DFT results

r²SCAN gives Bi replacing Cu at the Σ5 [001](210) symmetrical tilt boundary of fcc Cu (one Bi atom per 0.14 nm² of boundary, pulled along its normal at 0 K with the lateral lattice held, 30-site bicrystal 3.6 Å across at its narrowest with boundaries 12 Å apart, strain counted from the clean bicrystal's length, tension positive) (remark: not fully relaxed) a normal traction at 20.25% strain of 7.3 GPa and a normal traction at 21% strain of 6.8 GPa.

HSE06 on r²SCAN geometries gives an O atom (bonded to 4 In; to 3 In without the defect; 3.40 Å from the defect) at an O vacancy holding one H (charge -1; as H on metal; the missing O was bonded to 3 In; nearest metals In at 1.8 Å, In at 1.9 Å, In at 2.2 Å, In at 3.5 Å and In at 3.5 Å) in non-crystalline In2O3 (remark: such values missed their lab check; a learned potential made the glass; it may ionize in a larger cell; metals trap two of the electrons, and in HSE06 such forms are almost never as stable as charge +1) a ¹⁷O C_Q of -2.96 MHz.

HISS predicts that an interstitial H atom paired with a vacancy on the O sublattice (H_{i}–V_{O}) in InGaZnO4 (No. 10) (with its cations ordered, on the O site with 3 In + 1 Zn neighbours at a mean 2.12 Å, net spin 1 μB at charge +2 and 0 μB at charge +1, in a metastable form at charge +1) (remark: one charge is never the lowest (negative U); the pair isn't bound at some charges; such values missed their lab check) has a vertical emission energy for radiative electron capture at charge state +2 of 0.07 eV, a vertical photoionization energy for electron emission from charge state +1 of 2.58 eV, a classical (Franck-Condon) emission energy for radiative hole capture at charge +1 of 1.46 eV and a vertical photoionisation energy for hole release from charge state +2 of 3.98 eV.

BEEF-vdW on rescaled rev-vdW-DF2 geometries predicts that a substitutional C atom in the top layer of Mo(111) (C relaxes off the site) (remark: the same calculation in rev-vdW-DF2 missed its lab check on pure metals) has a substitutional defect formation energy (μ_C from gaseous CH4 minus 2 H2, μ_Mo from bulk solid Mo) of 1.64 eV and a ΔE_seg (this site minus the equivalent site at 5.2 Å depth) of -2.37 eV.

rev-vdW-DF2 gives the cobalt (0001) surface with adsorbed CH (0.85 nm² cell) (remark: not checked against measurements) an integral formation energy per adsorbate at 1.2 nm⁻², CH4(g)/H2(g) references of 1.01 eV, an integral formation energy per adsorbate at 4.7 nm⁻², CH4(g)/H2(g) references of 0.97 eV, an integral formation energy per adsorbate at 7.1 nm⁻², CH4(g)/H2(g) references of 0.97 eV, an integral formation energy per adsorbate at 10.6 nm⁻², CH4(g)/H2(g) references of 1.05 eV, an integral formation energy per adsorbate at 14.1 nm⁻², CH4(g)/H2(g) references of 1.16 eV and an integral formation energy per adsorbate at 16.5 nm⁻², CH4(g)/H2(g) references of 1.28 eV.

B2GP-PLYP-D3(BJ)//ωB97X-D3(BJ) predicts that dissociative electron ionisation of an isolated SiHClBr2 molecule into SiHClBr⁺, atomic bromine and 2 outgoing electrons (remark: not checked against measurements) has a thermodynamic threshold (T = 0 K) of 11.55 eV.

CCSD(T)//ωB97X-D3(BJ) gives the gas-phase dissociative ionization e⁻ + IrO2 → IrO⁺ + O + 2 e⁻ (remark: not checked against measurements; a large triples correction; includes a large, rough spin-orbit shift) a thermodynamic threshold (T = 0 K) of 15.00 eV.

rev-vdW-DF2//r²SCAN+rVV10 predicts that the etch step Br2(g) → Br (on its neighbour Si) + Br (on the site's own Si), with the surface's Si-Si parted (the first reaction of Br2 near the Si-Si back bond of (*Si)2(*SiH)SiH) on (2×1)-reconstructed Si(100) carrying one H on every dimer atom (1.18 nm² cell) (remark: r2SCAN+rVV10 missed its lab check on barriers; another bond may react more easily) has an activation energy from the adsorbed state of 0.36 eV, a transition-state energy relative to the separated reactants of -0.03 eV, an activation barrier in the reverse direction of 2.41 eV and an overall activation energy, taken as the largest climb from any state to a later one of 0.36 eV.

HSE predicts that Na substituting for Si (Na_{Si}) in alpha-quartz SiO2 (No. 154) (remark: not converged with the cell's size; the host's gap may be too narrow) has a (+3/+1) defect level above the top of the valence band of 0.94 eV and a (+3/+1) defect level below the bottom of the conduction band of 6.88 eV.

PBE0-D3(BJ)/SMD//B3LYP-D4 gives the aqueous cleavage of the Si-Cl bond of Si(SiH3)3-Cl (a cluster model of silicon after a halogen's etch) by water (helped by H3PO4) (3 further explicit waters, etchant at 1 mol/L, associative path) (remark: this method missed its lab check) a relative Gibbs energy of the pre-reactive complex (25 °C, separated reactants as zero) of 33.7 kJ mol⁻¹, a free energy of the Si–O bond-forming transition state TS1 relative to the isolated reactants at 25 °C of 44.5 kJ mol⁻¹, a ΔG(separated reactants → intermediate adduct) at 25 °C of 41.3 kJ mol⁻¹, a Gibbs energy of the Si–Cl cleavage/H-transfer transition state TS2 at 25 °C relative to the reactants at infinite separation of 36.6 kJ mol⁻¹ and a Gibbs free energy of the product complex relative to the separated reactants at 25 °C of 0.3 kJ mol⁻¹.

ωB97M-V//ωB97X-D3(BJ) gives gaseous Cu(C2H5)(acac) (acac: acetylacetonate) a ground-state spin multiplicity (2S+1) of 2.

HISS gives P substituting for Si (P_{Si}) in HfSiO4 (No. 141) (net spin 1 μB at charge 0 and 0 μB at charge -1) (remark: one charge is never the lowest (negative U); it has rearranged away from the named sites; one vibration describes it poorly; such barriers missed their lab check, and real ones can be far lower) a classical electron trapping barrier from configuration-coordinate potential energy curves, defect charge 0 before capture of 0.00 eV, a non-radiative electron-capture barrier by Marcus theory, starting from charge state 0 of 0.01 eV, a hole capture barrier E_b (classical, CCD, initial charge state q = -1) of 1.83 eV and a Marcus hole-capture barrier, q = -1 of 0.58 eV.

LAK on r²SCAN geometries gives a Ga atom (with a share of the trapped electrons; neighbours O at 1.91, 1.98, 1.98 and 2.03 Å; nearest metal In at 2.83 Å; 3.22 Å from the defect) at interstitial H (charge -1; as a hydroxyl; nearest metals Ga at 2.5 Å, Ga at 2.6 Å, Ga at 2.6 Å, In at 2.9 Å and In at 2.9 Å) in amorphous 2:3:1 indium-gallium-zinc oxide (remark: such values missed their lab check; a learned potential made the glass; it may ionize in a larger cell; metals trap two of the electrons, and in HSE06 such forms are almost never as stable as charge +1) a ⁷¹Ga quadrupolar coupling constant C_Q of 14.5 MHz and an asymmetry parameter of the nuclear quadrupole interaction of 0.81.

PBEsol on r²SCAN+rVV10 geometries gives V_O at the 180° (010) domain wall in orthorhombic Pca2_1 HfO2 (with the tetragonal pattern kept and the polar layers in register, charge +2, defect at (0.25, 0.75, 0.25) of the non-polar parent's cell, 3-fold O site, one defect per 106 Å² of wall) (remark: not checked against measurements; a lower form on the path isn't counted; uncorrected for its images' field, which can attract the wall) a defect–domain-wall binding energy (positive = attractive) of 0.330 eV.

B2GP-PLYP-D3(BJ)//ωB97X-D3(BJ) predicts that the gas-phase dissociative ionization e⁻ + RhCp(CO)(py) → RhCp(CO)⁺ + pyridine + 2 e⁻ (py: pyridine) (remark: not checked against measurements) has a thermodynamic threshold (T = 0 K) of 8.54 eV.

LAK predicts that La_Si in the Ru(0001)/a-SiO2/Ru(0001) stack with 1.1 excess O per nm² (8.6 Å from the electrode's outer plane at interface 1, in the amorphous SiO2, at a site bonded to 4 O, 10.5×10¹³ per cm²) (remark: one site in one model) has a defect charge state in electronic equilibrium with the electrode of -1 e, a Bader electron transfer from the defect to the electrode of -0.56 and a net atomic charge of La from Bader analysis of 2.22 e.